PBEsol on r2SCAN+rVV10 geometries gives a short-circuited Au(001)/PbZr$_{0.5}$Ti$_{0.5}$O$_3$(001)/Au(001) capacitor with a tetragonal P4mm film (17 cation planes thick, ending in PbO, ordered alloy, fcc Au strained to fit the film, abrupt single-domain model) (remark: not checked against measurements) an out-of-plane electric field E$_{film}$ (negative if opposed to the polarization P) of -3.2 MV/cm. PBEsol on HSE06 geometries predicts that $\mathrm{Co_{Si}}$ in 3C-SiC (3C polytype, charge 0, spin 1/2, about Cs symmetry, nucleus: Co with 4 C at 1.93 to 1.94 Å, part of the defect and with the most spin) (remark: transition-metal guests' couplings missed their lab check; another electronic state than HSE06's; the orbital term is left out, and may be large) has a ⁵⁹Co isotropic hyperfine parameter a of -35.6 MHz and an anisotropic ⁵⁹Co hyperfine parameter b (A∥ = a + 2b) of 93.5 MHz. r2SCAN+rVV10 gives an I atom (bonded to Ti, and to 3 Ru of the surface; one of 2 alike) of intact adsorbed TiI4 on bare Ru(0001) (coverage 0.99 per nm²) (remark: partly dissociated, with a bond stretched by over 18%; at best metastable, as a reacted form is lower) a r(I-Ti) of 3.12 Å, a min. I-Ru bond length (to surface) of 2.76 Å, a d$_{max}$(I–Ru) to the surface of 2.89 Å and a height relative to the topmost heavy atom of the surface before adsorption of 2.3 Å. transition-state theory on RPBE with r2SCAN+rVV10's prefactor predicts that a single adatom of Ni at a step of type A (square microfacet) on Re(0001) (remark: the same calculation in r2SCAN+rVV10 missed its lab check on barriers) has a hopping rate per path along the step edge, at its foot, at 25 °C of 0.013 s⁻¹, a hopping rate per path along the step edge, at its foot, at 100 °C of 12 s⁻¹, a hopping rate per path along the step edge, at its foot, at 250 °C of 28000 s⁻¹ and a hopping rate per path along the step edge, at its foot, at 400 °C of 2e+06 s⁻¹. r2SCAN on HSE06 geometries gives Be on C's site next to interstitial C in C (Fd-3m) (charge -1, spin 1/2, about C1 symmetry, nucleus: C with 4 C at 1.48 to 1.56 Å, 2.05 Å from the atom with the most spin) (remark: this charge is never the stable one) a Voronoi spin population of the atom of 0.034 electrons. RPBE on r2SCAN geometries gives vacancy-assisted Bi migration in AuAl$_2$ (Fm$\bar{3}$m, No. 225) (on Al's site, paired with a vacancy of Al) (remark: not checked against measurements) a vacancy–solute binding energy, positive for attraction of 0.66 eV. r2SCAN predicts that an O atom (bonded to 2 In and 2 Ga; 3.06 Å from the defect) at interstitial H (charge -1; as a hydroxyl; nearest metals Zn at 2.2 Å, In at 2.4 Å, In at 2.6 Å, In at 2.8 Å and Ga at 3.3 Å) in amorphous InGaZnO_x (In/Ga/Zn molar ratio 2/3/1) (remark: not checked against measurements; a learned potential made the glass; metals trap two of the electrons, and in HSE06 such forms are almost never as stable as charge +1; without the cell's charged background, about 0.2 eV higher per unit of positive charge; with the core hole its sign may differ) has an O 1s BE shift (initial state only) vs. mean O BE of the defect-free film of 0.10 eV and an initial-state contribution to the O 1s binding energy shift, referenced to the same atom with no defect present of 0.12 eV. r2SCAN with HSE06 band edges predicts that Sn on S's site in Zn4SeS3 (P-43m) (an ordered alloy) (remark: the host's gap may be too narrow) has an ε(2+/+) − E$_v$ of 0.74 eV, an E$_c$ − ε(2+/+) of 2.30 eV, an ε(+/0) − E$_v$ of 1.26 eV, an E$_c$ − ε(+/0) of 1.77 eV, an ε(0/-) − E$_v$ of 2.19 eV and an E$_c$ − ε(0/-) of 0.84 eV. r2SCAN gives an O atom (bonded to 3 In and 1 Ga; 2.71 Å from the defect) at interstitial H (charge -1; as H on metal; nearest metals Ga at 1.7 Å, In at 2.2 Å, In at 2.8 Å, Ga at 2.9 Å and Ga at 3.1 Å) in amorphous indium gallium oxide with an atomic In:Ga ratio of 2:1 (remark: such values missed their lab check; a learned potential made the glass; the structure isn't a minimum in HSE06; usually not the lowest form at this charge) an oxygen-17 quadrupolar coupling C_Q of -3.19 MHz and a η (EFG) of 0.67. transition-state theory on r2SCAN+rVV10 gives a lone Ni atom adsorbed on Ta(110) with both in-plane lattice constants expanded by 1.5% (remark: not checked against measurements) a Γ$_{hop}$ per path in the easiest direction at 25 °C of 3300 s⁻¹, a Γ$_{hop}$ per path in the easiest direction at 100 °C of 190000 s⁻¹, a Γ$_{hop}$ per path in the easiest direction at 250 °C of 1.8e+07 s⁻¹ and a Γ$_{hop}$ per path in the easiest direction at 400 °C of 2.3e+08 s⁻¹. r2SCAN predicts that PdSi (Pnma) (MnP-type structure, axes b < a < c, in shear on (101) along [010], other stresses relaxed) has a τ$_{true}$ at shear strain γ = 1.4% of 1.17 GPa, a τ$_{true}$ at shear strain γ = 3.5% of 2.90 GPa, a τ$_{true}$ at shear strain γ = 7% of 5.64 GPa, a τ$_{true}$ at shear strain γ = 10.5% of 7.98 GPa, a τ$_{true}$ at shear strain γ = 12.2% of 8.90 GPa and a τ$_{true}$ at shear strain γ = 14% of 9.60 GPa. HISS predicts that $\mathrm{C_{i}}$ in m-ZrO$_2$ (net spin 1 μB at charge +3 and 0 μB at charge +2, in a metastable form at charge +2) (remark: one charge is never the lowest (negative U); such values missed their lab check) has a vertical luminescence energy for conduction-band electron capture, initial defect charge +3 of 1.04 eV and a vertical electron photoionization energy of the defect in charge state +2 of 4.93 eV. optB86b-vdW on r2SCAN geometries gives $\mathrm{Cr_{Co}}$ in CoSi$_2$ (Fm$\bar{3}$m, No. 225) a local magnetic moment on Cr of 1.31 μB. ωB97M-V//ωB97X-D3(BJ) predicts that the gas-phase dissociative electron attachment e⁻ + Si(OMe)3(Me-amd) → Si(OMe)2(Me-amd) + OCH3⁻ (Me-amd: N,N'-dimethylacetamidinato) (remark: not checked against measurements) has a thermochemical threshold at 0 K of 3.25 eV. CCSD(T)//ωB97X-D3(BJ) predicts that the gas-phase formation of NbH$_2$F$_3$ and SiH$_3$F from NbHF$_4$ and SiH$_4$ via ligand exchange (remark: not checked against measurements) has a heat of reaction ΔH at 298 K of 48.0 kJ/mol. optB88-vdW//rev-vdW-DF2 gives the reaction SiCl2* → SiCl* + Cl* on Si-terminated Mo3Si(110) precovered with 4.4 Cl per nm² (1.35 nm² cell) (remark: the same calculation in rev-vdW-DF2 missed its lab check on clean surfaces' barriers) a barrier height from the adsorbed reactant to the transition state of 0.49 eV, a reverse activation barrier from the separately adsorbed products of 0.53 eV and a transition-state destabilization relative to the clean surface, both energies referenced to the gas (positive = less stable) of -0.13 eV. r2SCAN gives a Zn atom (bonded to 5 O; 2.54 Å from the defect) at interstitial H (charge +1; as a hydroxyl; nearest metals Zn at 2.5 Å, Zn at 2.5 Å, Zn at 2.5 Å, In at 2.7 Å and In at 2.8 Å) in amorphous In-Zn oxide (In:Zn = 1:1) (remark: such values missed their lab check; a learned potential made the glass; includes a lasting rearrangement of the glass) a ⁶⁷Zn NQCC (C_Q) of -21.9 MHz and a η (EFG) of 0.38. transition-state theory with Eckart tunneling on ωB97M-V//ωB97X-D3(BJ) predicts that the gas-phase oxidative addition CuCp + CH3CH2I → Cu(C2H5)CpI (remark: this method missed its lab check on rates; overstated, as the saddle lies below the reactants; may be far slower at low pressure; backside and radical paths weren't searched) has a decadic logarithm of the reaction rate constant in cm³ per molecule per second at 100 °C in the high-pressure limit of -10.9, a decadic logarithm of the reaction rate constant in cm³ per molecule per second at 200 °C in the high-pressure limit of -11.6, a decadic logarithm of the reaction rate constant in cm³ per molecule per second at 300 °C in the high-pressure limit of -12.0 and a decadic logarithm of the reaction rate constant in cm³ per molecule per second at 400 °C in the high-pressure limit of -12.2. RPBE on r2SCAN geometries predicts that dissolved Re in CuAl2 (I4/mcm) (rich limits set by the pure elements or spontaneous vacancies, ignoring other compounds) (remark: the same calculation in r2SCAN missed its lab check) has an equilibrium activation energy Q for diffusion via Al vacancies in the Cu-rich limit, measured from its lowest-energy site of 2.49 eV and an activation energy for Al-vacancy-mediated diffusion at equilibrium under Al-rich conditions, referenced to the most stable site of 3.40 eV. rev-vdW-DF2 on r2SCAN+rVV10 geometries gives one scandium atom on an unsupported 1H-MoSe$_2$ monolayer with a pair of selenium vacancies stacked directly above one another in the two faces (remark: not checked against measurements; leaving the opening costs more) an E$_b$ for penetration through the sheet, from the landing site of 2.26 eV. r2SCAN predicts that a Ga atom (bonded to 4 O and 1 H; to 4 O without the defect; 1.83 Å from the defect) at an O vacancy with one H 2.6 Å away (charge -1; as H on metal; the missing O was bonded to 1 Ga and 3 Zn; the metals nearest to the vacant site are Ga at 1.5 Å, Zn at 1.7 Å, Zn at 1.8 Å, Zn at 3.0 Å and Ga at 3.3 Å) in amorphous InGaZnO_x (In/Ga/Zn molar ratio 1/3/2) (remark: not checked against measurements; a learned potential made the glass; metals trap two of the electrons, and in HSE06 such forms are almost never as stable as charge +1; without the cell's charged background, about 0.2 eV higher per unit of positive charge; with the core hole its sign may differ) has a Ga 1s BE shift (initial state only) vs. mean Ga BE of the defect-free film of -0.22 eV and an initial-state contribution to the Ga 1s binding energy shift, referenced to the same atom with no defect present of -0.23 eV. HSE06 predicts that the ($\mathrm{Si_{Hf}}$ + $\mathrm{Si_{Hf}}$) complex in HfSiO$_4$ (I4$_1$/amd, No. 141) (charge +2, spin 1, about C1 symmetry, nucleus: Si with 4 O at 1.60 to 1.68 Å, part of the defect, 3.99 Å from the atom with the most spin) (remark: the isotropic part lacks core polarization) has a Fermi-contact hyperfine coupling a for silicon-29 of 0.11 MHz and a ²⁹Si anisotropic HFCC A$_{aniso}$ (A∥ = A$_{iso}$ + 2A_aniso) of -0.18 MHz. r2SCAN+rVV10 predicts that the band of the skeletal bend at CH bonded to two C (mixed with the bend of CH bonded to two C and Cu; C-C stretch of CH bonded to two C; the 2nd highest in wavenumber of 5 such; one mode per cell) at the reacting site after the step aniline → NHPh* + H* (aniline dissociates at a bond to H) on uncovered (111) face of copper (0.9 nm² cell) (remark: not checked against measurements; the product may have lower forms) has an IR band intensity per simulation cell (electric field along the surface normal) of 0.5 km/mol. r2SCAN gives a Zn atom (bonded to 4 O; 3.70 Å from the defect) at an O vacancy holding one H (charge -1; as H on metal; the missing O was bonded to 2 Ga and 2 Zn; nearest metals Ga at 1.6 Å, Zn at 1.7 Å, Zn at 2.0 Å, Ga at 2.5 Å and Zn at 3.4 Å) in amorphous InGaZnO4 (cooled at 3 K/ps) (remark: such values missed their lab check; a learned potential made the glass; it may ionize in a larger cell; metals trap two of the electrons, and in HSE06 such forms are almost never as stable as charge +1; the sign means little, as η is near 1) a ⁶⁷Zn NQCC (C_Q) of 36.3 MHz and a η (EFG) of 0.99.